[r²SCAN+rVV10] SrBi₂O₄ [I4/mmm]: energy of formation = -1.83 eV per atom
[r²SCAN] Mg₂PtCu₃ (011̄5) surface [R3̄m]: work function = 4.23 eV
[r²SCAN+rVV10] KCuIn2S4 [R3m]: density = 4.48 g/cm³, energy above competing phases = 59 meV/atom, cohesive energy = 3.67 eV/atom
[r²SCAN] ZrIrAu (110) surface [Cmcm]: work function = 4.40 eV
[r²SCAN] X2-Sc2SiO5 [C2/c]: theoretical least direct gap = 5.08 eV
[HSE] Cu₂Ga₂GeSiS₈ [C2]: theoretical least direct gap = 3.14 eV, theoretical band gap with spin-orbit coupling = 3.13 eV, density = 3.59 g/cm³, energy above competing phases = 17 meV/atom
[r²SCAN] SnGe₂ (103) surface [I4₁/amd]: surface energy = 0.92 J/m²
[a fit to the RPA's screening (on r²SCAN's bands)] LiAl2TaW2N6 [Cmcm]: inverse range of the screening = 1.50 Å⁻¹